Formula  Symmetry  System  Method  Result
AgFeO4Se  No. 14  -  r²SCAN+U+rVV10  density 5.90 g/cm³; energy above competing phases 45 meV/atom
C4HfNb5  No. 12  (0 0 1)-oriented surface  r²SCAN  work function 3.2 eV
NbO3Sc  No. 61  -  r²SCAN  density 5.09 g/cm³; energy above competing phases 57 meV/atom; cohesive energy 6.99 eV/atom
MnSe3Zr  No. 11  -  r²SCAN+rVV10  volume 23 Å³/atom
vacancy-ordered double perovskite cesium platinum iodide  -  -  r²SCAN+rVV10  net magnetic moment 0.0 μB/atom
RbAuBr3  C2/m  -  r²SCAN+rVV10  shear modulus 6 GPa; Young's modulus 16 GPa
YCrRu  Imma  double counting: fixed, bands: r2scan, kelvin: 600  r²SCAN+DMFT at 600 K with a fixed double counting  magnetic ions' share of the states at the poorer edge of the gap by DMFT, taken as 0 if there is no gap or a wide band sets it 0.00 %
AlCr3S4  No. 221  -  LDA  magnetisation with spins free to turn 0.00 T; lead of the lowest order, collinear or not, over parallel spins 71 meV per magnetic atom
O32PPt8ReS6  No. 3  -  r²SCAN  energy above competing phases 32 meV/atom
Ag2CoS3Zn  No. 6  -  r²SCAN+rVV10  formation energy -0.4 eV/atom
Hf2O6Te  No. 15  -  r²SCAN+rVV10  volume 12 Å³/atom
As6Co2Fe3Li5Ru  No. 25  double counting: fixed, bands: pbesol, kelvin: 600  PBEsol+DMFT at 600 K with a fixed double counting  magnetic ions' share of the states at the poorer edge of the gap by DMFT, taken as 0 if there is no gap or a wide band sets it 0.00 %
AgF6Li2  No. 14  -  r²SCAN  density 3.76 g/cm³; energy above competing phases 13 meV/atom; cohesive energy 3.22 eV/atom
KFe3Mo2O11  P321  -  r²SCAN+U  shear modulus 16 GPa; Young's modulus 42 GPa
NaFeAlH6  P312  (0001) surface, no spin  r²SCAN  surface energy 0.5 J/m2
MgS3Zr  No. 148  -  G0W0@r²SCAN (with r²SCAN's spin-orbit coupling added)  theoretical least direct gap by G0W0 with spin-orbit coupling 3.05 eV; theoretical excess of the least direct gap over the band gap by G0W0 with spin-orbit coupling 0.34 eV
GeO4Tc  No. 14  -  HSE  theoretical least direct gap 2.55 eV
Ag2TeO3  P21/c  -  G0W0 with the Bethe-Salpeter equation (from r²SCAN)  energy of the lowest direct exciton by G0W0 and the Bethe-Salpeter equation 3.17 eV; theoretical binding energy of the exciton that the optical gap counts 0.38 eV
Li8Mn3O15Si4  No. 5  -  r²SCAN+U  net magnetic moment 0.0 μB/atom
MgMnNiO4  No. 65  -  r²SCAN+U  bulk modulus 144 GPa
iron(II) molybdate  No. 12  start: HSE06  G0W0@HSE06  band gap by G0W0 from HSE06 1.68 eV; least direct gap within one spin by G0W0 from HSE06 1.70 eV; splitting of the conduction edge between the spins by G0W0 from HSE06 0.00 eV; splitting of the valence edge between the spins by G0W0 from HSE06 0.00 eV
MoSi  P213  -  r²SCAN  net magnetic moment 0.0 μB/atom
SrAs2O6  P-31m  -  r²SCAN+rVV10  volume 12 Å³/atom
Al3Cs3F18Na2Ti  No. 8  start: r²SCAN  GW (G0W0@r²SCAN)  theoretical band gap 10.2 eV